Calculated properties

RP-structured Sr4Zr3O10 (stress-free) was studied in r2SCAN+rVV10 (remark: not checked against measurements; the Ruddlesden-Popper cell can't hold tilts that may lower it), where its energy relative to 3 perovskite SrZrO3 + 1 rock-salt SrO equals 137.8 meV per formula unit.